compound; system; method; remark; Al Bader charge [e]; total Bader charge of the ligands [e]; outward displacement of the Al atom [Å]; minimum Al-surface bond length [Å]; CN of Al to the surface (remaining bonds, excluding ligands)
α-AlF3(01-12) with an added AlF3 monomer; added Al atom (originally bonded to 5 F) carrying 2 CF3COO (the surface has 2 F fewer), 1.92 nm² surface cell; r2SCAN+rVV10; -; 2.63; -1.73; 0.49; 1.79; 2
F-terminated α-Al2O3(0001) (10.2 F/nm²); top Al atom (originally bonded to 3 F and 3 O) carrying 2 CF3COO (the surface has 2 F fewer), 1.37 nm² supercell with the surface rebuilt; r2SCAN+rVV10; the surface has many rebuilt forms, and lower ones may exist; 2.61; -1.73; 0.09; 1.76; 4